According to PET-OMat-S (machine-learned potential), MoTa2W3 (P-3m1) (remark: without LO-TO splitting) has a highest-frequency Γ mode without LO–TO splitting of 224 cm-1.